PBEsol at r²SCAN's lattice predicts that a substitutional C dopant adjacent to a substitutional In dopant in elemental silicon (Si) (charge -1, C3v symmetry, local vibrational mode: the highest of 2, 2-fold degenerate) has a harmonic wavenumber for a supercell of 64 lattice sites with single-k-point sampling of 664 1/cm.
rev-vdW-DF2 gives the band of the O-H stretch of OH bonded to Si (2 modes per cell) at the reacting site before the step O-H* + RuCp2 → O-Ru(C5H5)* + CpH on (101) surface of α-cristobalite SiO2 with 4.9 Q³ silanols/nm² (1.6 nm² cell) (remark: such values missed their lab check in r2SCAN+rVV10) a harmonic band position averaged over modes with intensities as weights of 3622 1/cm.
rev-vdW-DF2 predicts that the band of the rock of CH3 bonded to N (mixed with the antisymmetric deformation of CH3 bonded to N; the highest in wavenumber of 4 such; one mode per cell) at the reacting site after the step N-H* + SiMe3(NMe2) → N-SiMe2(NMe2)* + CH4 on β-Si3N4(0001) (NH2: 6.0 nm⁻², NH: 6.0 nm⁻²) (1.5 nm² cell) (remark: such values missed their lab check in r2SCAN+rVV10; the product may have lower forms) has a ν̃_harm of 1251 1/cm.
DFT (PBEsol) gives the band of the antisymmetric deformation of CH3 bonded to Si (6 modes per cell) at the reacting site after the step O-H* + SiMe3(NMe2) → O-SiMe3* + HNMe2 on hydroxylated monoclinic HfO2(001), with 7.6 bridging OH per nm² (1.1 nm² cell) (remark: such values missed their lab check in r2SCAN+rVV10; the product may have lower forms) a harmonic band position averaged over modes with intensities as weights of 1391 1/cm.